First-principles data

ScAlN$_2$ in P$\bar{4}$m2; PET-MAD-S 1.6 (machine-learned potential); lattice thermal conductivity (κ$_{xx}$ + κ$_{yy}$ + κ$_{zz}$)/3 at room temperature: 90.23 W/(m·K); phonon thermal conductivity perpendicular to the c-axis at room temperature: 101.4 W/(m·K); lattice thermal conductivity in the c direction at room temperature: 67.99 W/(m·K); mean κ$_{lat}$ of the monoisotopic crystal at room temperature: 90.30 W/(m·K)
ZB gallium(III) arsenide, uniaxial strain ∥ [001]: -1.5%; PET-OMAD-S+D3(BJ) (machine-learned potential); lattice thermal conductivity (κ$_{xx}$ + κ$_{yy}$ + κ$_{zz}$)/3 at room temperature: 35.84 W/(m·K); phonon thermal conductivity perpendicular to the c-axis at room temperature: 35.96 W/(m·K); lattice thermal conductivity in the c direction at room temperature: 35.59 W/(m·K); mean κ$_{lat}$ of the monoisotopic crystal at room temperature: 36.56 W/(m·K) [experiment: unstrained GaAs (F-43m): thermal conductivity = 0.46 W/(cm K) (300 K), thermal conductivity = 0.46 W/(cm K) (high resistivity), thermal conductivity = 48 W/(m K)]
cubic cadmium(II) telluride in F$\bar{4}$3m, +0.75% (111) biaxial strain; PBEsol; lattice thermal conductivity (κ$_{xx}$ + κ$_{yy}$ + κ$_{zz}$)/3 at room temperature: 6.423 W/(m·K); phonon thermal conductivity perpendicular to the c-axis at room temperature: 6.351 W/(m·K); lattice thermal conductivity in the c direction at room temperature: 6.568 W/(m·K); mean κ$_{lat}$ of the monoisotopic crystal at room temperature: 6.566 W/(m·K) [experiment: unstrained CdTe (F-43m): thermal conductivity = 0.06 W/(cm K) (300 K), thermal conductivity = 6.3 W/(m K)]
zinc-blende beryllium sulphide, under an applied pressure of 6 GPa; PET-OMAD-S (machine-learned potential); lattice thermal conductivity (κ$_{xx}$ + κ$_{yy}$ + κ$_{zz}$)/3 at room temperature: 278.9 W/(m·K); mean κ$_{lat}$ of the monoisotopic crystal at room temperature: 323.6 W/(m·K)